Task: estimate the DFT (PBEsol) result for a Mn atom occupying a Fe lattice site (site 1 of 2) in beta-FeSi2 (site fraction 1/8).
Answer: substitution energy 0.56 eV